Simulation summary

monoclinic RbPI<sub>6</sub> (C2/m, #12) by DFT (PBEsol) -> density 4.273 g/cm³, mean distance to the nearest neighbour 2.810 Å, lattice constant a 11.06 Å, lattice constant b 9.153 Å, lattice constant c 8.300 Å, β of the conventional cell 125.7 °
orthorhombic Al<sub>2</sub>AsSb (Pmn2<sub>1</sub>, #31) by DFT (r2SCAN) -> density 4.003 g/cm³, mean distance to the nearest neighbour 2.510 Å, lattice constant a 4.192 Å, lattice constant b 8.403 Å, lattice constant c 5.904 Å, mean distance from the Al site to its 4 nearest neighbours 2.569 Å
WNbSi (Pmmn) by DFT (r2SCAN) -> density 10.72 g/cm³, mean distance to the nearest neighbour 2.587 Å, lattice constant a 3.280 Å, lattice constant b 4.151 Å, lattice constant c 6.937 Å, mean distance from the Nb site to its 7 nearest neighbours 2.730 Å
orthorhombic Nb<sub>3</sub>Ag<sub>2</sub> (Fmmm, #69) by DFT (r2SCAN) -> density 9.285 g/cm³, mean distance to the nearest neighbour 2.811 Å, mean distance from Ag to its 14 nearest neighbours 3.042 Å
orthorhombic In<sub>5</sub>AlN<sub>6</sub> (Pmm2, #25) by DFT (r2SCAN) -> density 6.485 g/cm³, mean distance to the nearest neighbour 2.069 Å, lattice constant a 3.446 Å, lattice constant b 10.43 Å, lattice constant c 4.881 Å, mean distance from the N site to its 4 nearest neighbours 2.121 Å
triclinic Li<sub>2</sub>InScSe<sub>3</sub>S (P1, #1) by DFT (r2SCAN) -> density 3.605 g/cm³, mean distance to the nearest neighbour 2.502 Å, lattice constant a 5.908 Å, lattice constant b 5.940 Å, lattice constant c 7.153 Å, mean distance from the Li site to its 4 nearest neighbours 2.547 Å
tetragonal Ca<sub>2</sub>SSe (P4/mmm, #123) by DFT (r2SCAN) -> density 3.207 g/cm³, mean distance to the nearest neighbour 2.914 Å, lattice constant a 4.121 Å, lattice constant c 5.828 Å, mean distance from the Ca site to its 6 nearest neighbours 2.914 Å
L1₂-ordered Pd<sub>3</sub>Ag, -0.75% biaxial strain in the (001) plane by DFT (r2SCAN) -> density 11.55 g/cm³, mean distance to the nearest neighbour 2.773 Å, shortest distance from Ag to its first shell of neighbours 2.773 Å, longest distance from Ag to its first shell of neighbours 2.799 Å, strain normal to the (001) plane 1.065 %
tetragonal Pt<sub>5</sub>InP (P4/mmm, #123) by DFT (r2SCAN) -> density 16.88 g/cm³, mean distance to the nearest neighbour 2.543 Å, lattice constant a 3.964 Å, lattice constant c 7.022 Å, mean distance from the In site to its 12 nearest neighbours 2.854 Å; vs measured: a = 3.93, c = 6.95 Å (tetragonal)
hexagonal LaTi<sub>3</sub> (P-6m2, #187) by DFT (r2SCAN) -> density 5.651 g/cm³, mean distance to the nearest neighbour 2.889 Å, lattice constant a 3.064 Å, lattice constant c 10.21 Å, mean distance from the Ti site to its 12 nearest neighbours 3.041 Å
L11 PdPt by DFT (r2SCAN) -> density 16.62 g/cm³, mean distance to the nearest neighbour 2.762 Å, lattice constant a 2.762 Å, lattice constant c 13.67 Å, mean distance from the Pt site to its 12 nearest neighbours 2.772 Å
tetragonal SbTaO<sub>4</sub> (I4<sub>1</sub>/a, #88) by DFT (r2SCAN) -> density 8.000 g/cm³, mean distance to the nearest neighbour 1.963 Å, lattice constant a 5.244 Å, lattice constant c 11.07 Å, mean distance from the Sb site to its 8 nearest neighbours 2.389 Å; vs measured: SbTaO4 (stibiotantalite, Pna21): density = 7.53 g/cm³
tetragonal PdZn<sub>2</sub> (P4/mmm, #123) by DFT (PBEsol) -> density 7.757 g/cm³, mean distance to the nearest neighbour 2.550 Å, lattice constant a 4.293 Å, lattice constant c 2.755 Å, mean distance from the Zn site to its 15 nearest neighbours 3.223 Å
triclinic Ag<sub>2</sub>GaBSe<sub>3</sub>S (P1, #1) by DFT (r2SCAN) -> density 5.583 g/cm³, mean distance to the nearest neighbour 2.187 Å, lattice constant a 5.730 Å, lattice constant b 5.906 Å, lattice constant c 6.441 Å, mean distance from S to its nearest neighbour 1.919 Å
trigonal LaAlSn<sub>2</sub> (P-3m1, #164) by DFT (PBEsol) -> density 6.137 g/cm³, mean distance to the nearest neighbour 2.908 Å, lattice constant a 4.803 Å, lattice constant c 10.93 Å, mean distance from the Sn site to its first shell of neighbours 2.797 Å
orthorhombic Ga<sub>2</sub>BrCl (Amm2, #38) by rVV10 -> density 3.774 g/cm³, mean distance to the nearest neighbour 2.519 Å, mean distance from Cl to its 2 nearest neighbours 2.479 Å, mean distance from Br to its 2 nearest neighbours 2.599 Å
rhombohedral SnCd<sub>3</sub>S<sub>2</sub>Se<sub>2</sub> (R3m, #160) by DFT (r2SCAN) -> density 6.218 g/cm³, mean distance to the nearest neighbour 2.799 Å, lattice constant a 4.004 Å, lattice constant c 39.13 Å, mean distance from the Sn site to its 6 nearest neighbours 2.920 Å
trigonal MgP<sub>2</sub>O<sub>6</sub> (magnesium metaphosphate) (P-31m, #162) by hybrid DFT (HSE06) -> density 3.898 g/cm³, mean distance to the nearest neighbour 1.739 Å, lattice constant a 4.456 Å, lattice constant c 4.515 Å, mean distance from the P site to its 6 nearest neighbours 1.691 Å; vs measured: MgP2O6 (amorphous): density = 2.43 g/cm³ (melt-quenched glass)
NbMo2VSi4 (Pmm2) by DFT (r2SCAN) -> density 6.337 g/cm³, mean distance to the nearest neighbour 2.524 Å, lattice constant a 3.167 Å, lattice constant b 7.439 Å, lattice constant c 4.984 Å, mean distance from the Nb site to its 12 nearest neighbours 2.811 Å
tetragonal Ag<sub>2</sub>AuIn (P4/mmm, #123) by DFT (PBEsol) -> density 12.30 g/cm³, mean distance to the nearest neighbour 2.877 Å, lattice constant a 4.069 Å, lattice constant c 4.302 Å, mean distance from the Ag site to its 12 nearest neighbours 2.933 Å
cubic MgNbCuNi (F-43m, #216) by DFT (r2SCAN) -> density 6.966 g/cm³, mean distance to the nearest neighbour 2.647 Å, lattice constant a 6.112 Å, mean distance from the Cu site to its 8 nearest neighbours 2.647 Å
orthorhombic Zr<sub>2</sub>TiN<sub>3</sub> (Immm, #71) by DFT (r2SCAN) -> density 6.681 g/cm³, mean distance to the nearest neighbour 2.214 Å, lattice constant a 3.171 Å, lattice constant b 4.493 Å, lattice constant c 9.502 Å, mean distance from the Ti site to its 6 nearest neighbours 2.215 Å
monoclinic Tl<sub>4</sub>SiGe<sub>3</sub>P<sub>4</sub> (Cm, #8) by DFT (r2SCAN) -> density 6.402 g/cm³, mean distance to the nearest neighbour 2.487 Å, lattice constant a 20.78 Å, lattice constant b 4.151 Å, lattice constant c 7.189 Å, β of the conventional cell 96.62 °
trigonal RbLi₂ScP₂ (P3̄m1, No. 164) by hybrid DFT (HSE06) -> density 2.757 g/cm³, mean distance to the nearest neighbour 2.645 Å, lattice constant a 4.134 Å, lattice constant c 8.392 Å, mean distance from the P site to its 3 nearest neighbours 2.393 Å
tetragonal Sr<sub>2</sub>SH<sub>2</sub> (I4/mmm, #139) by hybrid DFT (HSE06) -> density 3.665 g/cm³, mean distance to the nearest neighbour 2.586 Å, lattice constant a 3.851 Å, lattice constant c 12.79 Å, mean distance from the Sr site to its 4 nearest neighbours 2.428 Å
rhombohedral Al<sub>5</sub>P<sub>2</sub>As<sub>2</sub>Bi (R3m, #160) by DFT (r2SCAN) -> density 3.927 g/cm³, mean distance to the nearest neighbour 2.438 Å, lattice constant a 4.042 Å, lattice constant c 49.83 Å, mean distance from the Bi site to its 4 nearest neighbours 2.642 Å
Sr2Cu2MgO2S2 (I4/mmm) by DFT (r2SCAN) -> density 4.990 g/cm³, mean distance to the nearest neighbour 2.311 Å, lattice constant a 4.000 Å, lattice constant c 17.58 Å, mean distance from the Mg site to its 4 nearest neighbours 2.000 Å
TePI (P3m1) by r2SCAN+D3(BJ) -> density 5.322 g/cm³, mean distance to the nearest neighbour 2.785 Å, lattice constant a 3.929 Å, lattice constant c 6.663 Å, mean distance from the P site to its 6 nearest neighbours 2.826 Å
cubic PtRuAl<sub>2</sub> (Fm-3m, #225) by DFT (PBEsol) -> density 10.78 g/cm³, mean distance to the nearest neighbour 2.597 Å, lattice constant a 5.998 Å, mean distance from the Ru site to its 8 nearest neighbours 2.597 Å
monoclinic Ag<sub>2</sub>HSeI (P2<sub>1</sub>/m, #11) by DFT (r2SCAN) -> density 5.601 g/cm³, mean distance to the nearest neighbour 2.221 Å, lattice constant a 7.369 Å, lattice constant b 4.602 Å, lattice constant c 7.429 Å, β of the conventional cell 95.96 °
orthorhombic In<sub>2</sub>B<sub>2</sub>AsSb<sub>3</sub> (Pmm2, #25) by DFT (r2SCAN) -> density 5.858 g/cm³, mean distance to the nearest neighbour 2.421 Å, lattice constant a 4.007 Å, lattice constant b 4.020 Å, lattice constant c 12.17 Å, mean distance from the B site to its 4 nearest neighbours 2.341 Å
tetragonal Na<sub>2</sub>MgCdAs<sub>2</sub> (P-4m2, #115) by DFT (r2SCAN) -> density 3.996 g/cm³, mean distance to the nearest neighbour 2.815 Å, lattice constant a 4.376 Å, lattice constant c 7.216 Å, mean distance from the Na site to its 13 nearest neighbours 3.408 Å